Ti2Ge2O7 (C2/m) / DFT (PBEsol) / mass per unit volume 4.500 g cm⁻³ / mean distance to the closest neighbouring atom 1.826 Å / lattice constant a 6.194 Å / b lattice parameter 8.199 Å / c lattice constant 5.221 Å / interaxial angle β in the conventional cell 100.7 degrees